Computed values

We ran DFT-HSE06 on the (Mg$_{\mathrm{Al}}$ + C$_{\mathrm{N}}$) complex in wurtzite aluminium nitride (charge +1, spin 1/2, about C1 symmetry, nucleus: Al with 3 N at 1.85 to 1.90 Å and 1 C at 2.25 Å, 2.25 Å from the atom with the most spin) (remark: this charge is never the stable one) and found that its quadrupole coupling eQVzz/h of ²⁷Al is 14.5 MHz, its field-gradient asymmetry η is 0.45, its net spin on the atom (in its Voronoi cell) is 0.040 electrons, its net s spin on the atom (in its PAW sphere) is 0.003 electrons, its net p spin on the atom (in its PAW sphere) is 0.013 electrons and its net d spin on the atom (in its PAW sphere) is 0.006 electrons.
When Hf on Al's site next to Hf on Al's site in α-Al2O3 in R-3c (charge 0, spin 1, about Ci symmetry, nucleus: Al with 6 O at 1.84 to 1.99 Å, 3.27 Å from the atom with the most spin, mean of 2 alike) is calculated with DFT-HSE06 (remark: the ground state is unsure), the quadrupole coupling eQVzz/h of ²⁷Al is -2.96 MHz, the field-gradient asymmetry η is 0.54, the net spin on the atom (in its Voronoi cell) is 0.005 electrons, the net s spin on the atom (in its PAW sphere) is 0.003 electrons and the net d spin on the atom (in its PAW sphere) is 0.001 electrons.
We ran r²SCAN on HSE06 geometries on the (N$_{\mathrm{O}}$ + Al$_{\mathrm{Zr}}$) complex in hafnium zirconate (HfZrO$_{4}$) in No. 7 (polar orthorhombic phase, Hf and Zr in alternate (001) planes, charge +3, spin 1/2, on the O site with 1 Hf and 2 Zr at a mean 2.11 Å, about C1 symmetry, nucleus: Al with 4 O at 1.79 to 1.90 Å, 1 N at 1.94 Å, 1 Hf at 2.92 Å and 1 Zr at 2.92 Å, part of the defect, 1.94 Å from the atom with the most spin) and found that its quadrupole coupling eQVzz/h of ²⁷Al is 12.5 MHz and its net spin on the atom (in its Voronoi cell) is 0.015 electrons.
We ran r²SCAN on HSE06 geometries on Al on B's site next to Al on B's site in h-BN in P63/mmc (at the measured lattice, charge +1, spin 1/2, about C2 symmetry, nucleus: Al with 4 N at 1.75 to 2.02 Å, part of the defect, 1.8 Å from the atom with the most spin, mean of 2 alike) and found that its quadrupole coupling eQVzz/h of ²⁷Al is -12.2 MHz and its net spin on the atom (in its Voronoi cell) is 0.000 electrons.